Simulation summary

DFT (PBEsol) predicts that CoMnVTi [P4mm] has a magnetization M of 0.18 μB/atom.
DFT-LDA predicts that Pd<sub>5</sub>La [P6/mmm] has a D(E) averaged from about 0.2 eV below to about 0.2 eV above E<sub>F</sub> of 0.842 states/eV per atom.
DFT-LDA predicts that ScBN2 [R3m] has an average volume per atom of 9.5 Å^3/atom.
PET-OMat-S+D3(BJ) (machine-learned potential) predicts that InGaS2 [P-6m2] (remark: without LO-TO splitting) has a maximum zone-center phonon frequency (no LO-TO splitting) of 330 1/cm.
HSE06 hybrid DFT gives Ga<sub>2</sub>InSc<sub>3</sub>N<sub>6</sub> [C2/m] (C2/m order with 40% unlike pairs) (remark: doubtful: it includes the strain energy of another functional's geometry) a configurational energy (C2 ordering taken as zero) of -10.05 meV atom⁻¹.
DFT (PBEsol) predicts that ordered In<sub>0.75</sub>Sc<sub>0.25</sub>N [P3m1] has a second-order elastic constant C<sub>13</sub> of 97.76 GPa, a second-order elastic constant C<sub>33</sub> of 193.7 GPa, a second-order elastic constant C<sub>44</sub> of 47.83 GPa, a Hill-averaged Poisson ratio of 0.336, a polycrystalline longitudinal sound velocity of 5.816 km s⁻¹ and a shear sound speed (polycrystalline) of 2.891 km s⁻¹.
WC gives ZrAl2Sn [Pmm2] (-1% uniaxial strain along [100]) a D(E) averaged from about 0.2 eV below to about 0.2 eV above E<sub>F</sub> of 0.410 states/eV per atom and a mean magnitude of the group velocity on the Fermi surface of 4.865 10⁵ m/s.
HSE06@PBE gives calcite LuBO<sub>3</sub> (+2% biaxial strain in the (0001) plane, other dimensions held) a calculated smallest direct gap of 7.092 eV.
HSE06 hybrid DFT predicts that OsNBr [P-6m2] has a calculated band gap E<sub>g</sub> of 0.00 eV.
DFT (PBEsol) gives a nanosheet of WSeTe (+2.25% uniaxial strain along a shortest lattice vector, other dimensions held) (remark: doubtful) an ionization potential of 5.36 eV.
PET-OMAD-S (machine-learned potential) gives InB<sub>2</sub>N<sub>2</sub>P [P3m1] a lowest optical phonon frequency at Γ (imaginary shown as negative) of 125.3 1/cm.
DFT (PBEsol) predicts that NiCoFeMn [Pmm2] (remark: not the ground state) has a D(E) averaged from about 0.2 eV below to about 0.2 eV above E<sub>F</sub> of 1.216 states/eV per atom, a mean magnitude of the group velocity on the Fermi surface of 2.260 10⁵ m/s, a degree of spin polarisation around E<sub>F</sub> of 31.82 %, a maximum atom-resolved spin moment of 2.126 Bohr magnetons, a direction-averaged Drude plasma frequency of 4.713 eV and a bulk resistivity × MFP, directional mean of 6.971 10⁻¹⁶ Ω m².
Stillinger-Weber (force field) gives Zn<sub>6</sub>Cd<sub>2</sub>S<sub>7</sub>Se [P3m1] a second-order elastic constant C<sub>44</sub> of 27.16 GPa, a Hill-averaged Poisson ratio of 0.323, a polycrystalline longitudinal sound velocity of 5.300 km s⁻¹, a shear sound speed (polycrystalline) of 2.708 km s⁻¹ and a Debye temperature (elastic) of 325.7 K.
DFT (PBEsol) gives wurtzite CdS [P63mc] (+2% uniaxial strain along [11-20], other dimensions held) a calculated smallest direct gap of 1.025 eV. Measurements on unstrained CdS (wurtzite, P63mc) find a band gap of 2.42 eV (at Γ).
PET-OMat-S (machine-learned potential) gives GaIn<sub>2</sub>As<sub>3</sub> [Imm2] a lowest optical phonon frequency at Γ (imaginary shown as negative) of 51.21 1/cm.
r2SCAN meta-GGA predicts that HfTiCN [Pm] (-0.8% uniaxial strain along [001]) has a unit cell dimension a of 6.311 Å, a unit-cell edge length b of 4.426 Å, a unit-cell edge length c of 6.985 Å, a ρ of 9.570 g/cc, an average distance from each atom to its closest neighbor of 2.181 Å and a minimum first-shell coordination distance d<sub>min</sub> of Hf of 2.179 Å.